DFT results

compound; symmetry; functional; remark; magnetization M [μB per atom]
Cd15ReO8Te8; C2; r2SCANh; -; 0.06
Ca12Ti11Ge(BO3)24; P-1; r2SCAN; -; 0.00
ordered In0.75Al0.25N; Pmn21; r2SCAN; -; 0.00
ordered Hf0.2Zr0.8C; I4/mmm; PBEsol; -; 0.00
NaAg3TiSe4; P-43m; r2SCAN+rVV10; -; 0.00
Hf3Te2; I4/mmm; vdW-DF-cx; -; 0.00
ScZr2Bi; I-4; r2SCAN; the magnetic order is undecided; 0.11
ordered Hf0.5Zr0.5N; P4/mmm; r2SCAN; -; 0.00
LaGd7Ga8O24; Cm; r2SCAN; the magnetic order is undecided; 0.17
Ca5Ni2Sb; I4/mcm; r2SCAN; -; 0.00
NaAlTe2; I4/mcm; r2SCAN; -; 0.00
Ba8Cr7SbF40; P1; r2SCAN+U; the magnetic order is undecided; 0.05
Ta5Ge3; P63/mcm; r2SCAN; -; 0.00
MgHf3N4; I4/mmm; r2SCAN+rVV10; -; 0.00
Sr2MnZrO6; Fm-3m; r2SCAN+U; -; 0.00
BaIrGa3; I4mm; r2SCAN+rVV10; -; 0.00
LuBi24Ga7O48; Cm; r2SCANh; -; 0.00
ordered Mg0.8Zn0.2Se; P21; HSE06; -; 0.00
LiCa2Cu2; Cmmm; r2SCAN+rVV10; -; 0.00
Sr2MgP2; Cmc21; r2SCAN+rVV10; -; 0.00
NaLaTe2; P21/m; r2SCAN; -; 0.00
Be2PbSnP4; I-4; r2SCAN; -; 0.00
NaUF6; Fm-3m; r2SCAN+rVV10; the magnetic order is undecided; 0.12
Pt9Ag17Al; R3m; r2SCAN; -; 0.00
Tm4RuCd3; P4/mmm; r2SCAN; 4f moments left out; 0.00
CdInAsS; R3m; HSE06+D3; -; 0.00
Sr8Pt8Te7SeO48; P312; r2SCANh; -; 0.00
La3MgAl2; P-3m1; r2SCAN; -; 0.00
Hf2GeP; P63/mmc; r2SCAN; -; 0.00
SrBi2Te4; R-3m; r2SCANh; -; 0.00
Sc4TeS2; Cmcm; PBEsol; -; 0.00
Sn2Te3; R-3m; HSE06+D3; -; 0.00